the aqueous cleavage of the Sn-O bond of Sn(CH3)(OH)2-OSn(OH)2CH3 (a cluster model of a tin-oxo resist) by HF with H3O⁺ (3 further explicit waters, etchant at 1 mol/L, its parts already together, a path on which the metal first binds the new group) was studied in ωB97M-V/SMD//B3LYP-D4 (remark: this method missed its lab check; the metal has fewer neighbors than in many solids, so may react far more easily than its film; the metal may hold too few waters; ωB97M-V's barriers on metals are below measured ones; forms with a further bridge, which can be much lower, were left out), where its gas-phase electronic term ΔE‡_gas of the Gibbs energy of activation at 25 °C equals 36.3 kJ/mol, its ΔΔG‡_solv (continuum model, 25 °C) equals 15.1 kJ/mol, its contribution of the zero-point energy change to the free energy of activation at 25 °C equals -6.2 kJ/mol, its thermal enthalpy contribution to the Gibbs free energy of activation at 25 °C equals -1.1 kJ/mol and its -TΔS term in the Gibbs free energy barrier at 25 °C equals 1.3 kJ/mol. Within ωB97M-V/SMD//B3LYP-D4, silicon–fluorine bond hydrolysis in Si(OH)F2-F by liquid water (extra explicit H2O: 3, medium: pure water, mechanism: associative) (remark: this method missed its lab check) is found to have a gas-phase electronic term ΔE‡_gas of the Gibbs energy of activation at 25 °C of 38.1 kJ/mol, a ΔΔG‡_solv (continuum model, 25 °C) of -50.5 kJ/mol, a contribution of the zero-point energy change to the free energy of activation at 25 °C of 1.4 kJ/mol, a thermal enthalpy contribution to the Gibbs free energy of activation at 25 °C of -1.4 kJ/mol and a -TΔS term in the Gibbs free energy barrier at 25 °C of 44.7 kJ/mol. Within ωB97M-V/SMD//B3LYP-D4, the aqueous cleavage of the Si-Ge bond of Si(GeH3)(OH)2-GeH3 (a cluster model of SiGe) by HO2⁻ (keeping its O-O bond) (3 further explicit waters, etchant at 1 mol/L, associative path) (remark: this method missed its lab check; ωB97M-V's barriers for Ge and SiGe are far above those from measured etch rates) is found to have a gas-phase electronic term ΔE‡_gas of the Gibbs energy of activation at 25 °C of 11.8 kJ/mol, a ΔΔG‡_solv (continuum model, 25 °C) of 17.7 kJ/mol, a contribution of the zero-point energy change to the free energy of activation at 25 °C of 0.6 kJ/mol, a thermal enthalpy contribution to the Gibbs free energy of activation at 25 °C of -3.4 kJ/mol and a -TΔS term in the Gibbs free energy barrier at 25 °C of 9.1 kJ/mol. Within ωB97M-V/SMD//B3LYP-D4, the aqueous cleavage of the Si-O bond of Si(OH)2-O in the ring Si(OH)2O(Si(OH)2O) (a cluster model of strained SiO2) by F⁻ (plus 3 explicit H2O, etchant conc. 1 M, proceeding associatively) (remark: this method missed its lab check) is found to have a gas-phase electronic term ΔE‡_gas of the Gibbs energy of activation at 25 °C of -151.2 kJ/mol, a ΔΔG‡_solv (continuum model, 25 °C) of 91.3 kJ/mol, a contribution of the zero-point energy change to the free energy of activation at 25 °C of 16.5 kJ/mol, a thermal enthalpy contribution to the Gibbs free energy of activation at 25 °C of -6.9 kJ/mol and a -TΔS term in the Gibbs free energy barrier at 25 °C of 70.4 kJ/mol.